First-principles data

Formula  Symmetry  Functional  Result
PdSe2Tl2  Pbam  r2SCAN+rVV10  incompressibility 43 GPa
K4Sc3GaO8  R-3m  r²SCAN  shortest Ga–O distance 2.08 angstrom; shortest Sc–O distance 2.13 angstrom; shortest K–O distance 2.67 angstrom